{"formula": "amorphous oxide with a metal composition of In:Ga:Zn = 5:1:3", "case": "O atom (bonded to 2 In and 2 Zn; to 2 In and 1 Zn without the defect; 3.11 Å from the defect) at an O vacancy holding one H (charge +1; as H on metal; the missing O was bonded to 2 In and 2 Zn; nearest metals In at 1.9 Å, Zn at 2.0 Å, Zn at 2.4 Å, In at 2.6 Å and Ga at 3.5 Å)", "xc": "r2SCAN meta-GGA", "remark": "not checked against measurements; a learned potential made the glass; without the cell's charged background, about 0.2 eV higher per unit of positive charge; with the core hole its sign may differ", "initial-state O 1s binding-energy shift (relative to its element's mean in the defect-free film) [eV]": 0.34, "initial-state O 1s binding-energy shift (relative to the same atom without the defect) [eV]": 0.45}
{"formula": "vacuum-separated ZrO2 (001) slab containing 6 cation layers and constructed from the monoclinic structure (space group P21/c)", "case": "2×1 cell, bare, doped with 1 Be for Zr and 1 O vacancy per 54 Å² cell, dopants in the second cation layer", "xc": "r2SCAN+rVV10", "remark": "not checked against measurements", "solution energy (taking up wurtzite BeO and giving off monoclinic ZrO2) [eV per Be]": 1.832, "change on doping in the vacuum-level step (face near the dopants minus far face) [eV]": -0.04}
{"formula": "bixbyite indium oxide", "sg": "Ia-3", "case": "N at the O position, charge -1, no free-carrier scattering, 1e20 defects/cm³", "xc": "PBEsol (partly with r2SCAN force constants) + T-matrix and Boltzmann transport", "remark": "the same calculation in r2SCAN missed its lab check on dopants that give free carriers; the defect's scattering is probably a little low", "lattice thermal conductivity at 300 K (free paths limited by boundaries to 20 nm) [W/(m K)]": 3.57, "lattice thermal conductivity at 300 K (free paths limited by boundaries to 100 nm) [W/(m K)]": 6.01, "lattice thermal conductivity at 300 K (free paths limited by boundaries to 1000 nm) [W/(m K)]": 10.1}
{"formula": "initially bare Ru(0001), after adsorbing 1.3 I per nm²", "case": "0.76 nm² cell", "xc": "r2SCAN+rVV10", "remark": "this method missed its lab check on level shifts", "work function [eV]": 4.70, "change in work function from the unmodified surface [eV]": -0.38}
{"formula": "cadmium selenide", "sg": "P63mc", "case": "wurtzite structure, in tension along [0001], other stresses relaxed", "xc": "r2SCAN meta-GGA", "distance between the Cd-Se neighbours that the load stretches most (at 12.5% tensile strain) [Å]": 2.831, "distance between the Cd-Se neighbours that the load stretches most (at 15% tensile strain) [Å]": 2.915, "distance between the Cd-Se neighbours that the load stretches most (at 16.5% tensile strain) [Å]": 2.981, "distance between the Cd-Se neighbours that the load stretches most (at 17.5% tensile strain) [Å]": 3.028, "distance between the Cd-Se neighbours that the load stretches most (at 18.1% tensile strain) [Å]": 3.074, "distance between the Cd-Se neighbours that the load stretches most (at 18.8% tensile strain) [Å]": 3.118}
{"formula": "hafnium oxide", "sg": "Pca21", "case": "Sc at the Hf position, charge 0, spin 1/2, about C1 symmetry, nucleus: O with 1 Sc at 2.16 Å and 2 Hf at 2.24 to 2.25 Å, with the most spin", "xc": "r2SCAN on HSE06 geometries", "remark": "a lower, rearranged state exists; the electron may be partly the host's own; in a test radical the isotropic part was over 25% off the all-electron value", "isotropic ¹⁷O hyperfine coupling a [MHz]": -87.3, "axial ¹⁷O hyperfine coupling b (A∥ = a + 2b) [MHz]": -108}
{"formula": "Al7BN8", "sg": "Cm", "case": "Sc at the B position, an ordered alloy", "xc": "HSE06 hybrid DFT", "remark": "this charge state isn't settled", "distance from the Sc atom to its nearest neighbour, N (charge 0) [Å]": 2.06, "displacement of the Sc atom from the lattice site (charge 0) [Å]": 0.17, "distance from the Sc atom to its nearest neighbour, N (charge -2) [Å]": 2.05, "displacement of the Sc atom from the lattice site (charge -2) [Å]": 0.16}
{"formula": "niobium disilicide", "sg": "P6222", "case": "Sn impurity, rich limits set by the pure elements or spontaneous vacancies, ignoring other compounds", "xc": "RPBE on r2SCAN geometries", "remark": "not checked against measurements", "equilibrium activation energy of diffusion as an interstitial, from its most stable site (Nb-rich) [eV]": 5.85, "equilibrium activation energy of diffusion as an interstitial, from its most stable site (Si-rich) [eV]": 5.06}
{"formula": "amorphous Ga-Zn oxide (Ga:Zn = 5:1)", "case": "Zn atom (bonded to 4 O at 1.92 to 2.30 Å), defect-free, quenched sample 5", "xc": "r2SCAN meta-GGA", "remark": "such values missed their lab check; a learned potential made the glass; the sign means little, as η is near 1", "quadrupole coupling C_Q of ⁶⁷Zn [MHz]": -26.0, "field-gradient asymmetry η": 1}
{"formula": "OH-terminated α-Al2O3(0001) with a bridging OH density of 15.3 nm⁻²", "case": "ordered monolayer of the aminosilane C16H34F3NSi (O-H* + R-SiMe2(NMe2) → O-SiMe2R* + HNMe2, R = 12,12,12-trifluorododecyl), 3.41 molecules per nm², 2 per cell", "xc": "rev-vdW-DF2", "remark": "not checked against measurements", "reaction energy per molecule (from the uncoated surface and the gas, negative if favourable) [eV]": -0.22, "reaction energy per area (from the uncoated surface and the gas, negative if favourable) [eV/nm²]": -0.8}
{"formula": "Rh(acac)(CO)2* → Rh(CO)2* + acac* on Rh(100)", "case": "acac: acetylacetonate", "xc": "rev-vdW-DF2", "remark": "this method missed its lab check", "activation barrier from the adsorbed reactant [eV]": 1.06, "energy of the transition state relative to the gas-phase reactant [eV]": -3.03}
{"formula": "Si4O5N2 film on the Si(001) substrate", "case": "Si atom (bonded to 1 H at 1.58 Å and 3 Si at 2.37 to 2.39 Å; bonded to the added H; 2.3 Å into the Si from the interface) at interstitial H (charge +1; 1.3 Å into the Si from the interface) in a stack", "xc": "HSE06 ΔSCF", "remark": "atoms' shifts narrowly missed their lab check; one small model of the interface; the frozen core made Si's shifts 12% too large in test molecules", "core-level Si 2p binding-energy shift (relative to the same atom without the defect) [eV]": 1.15}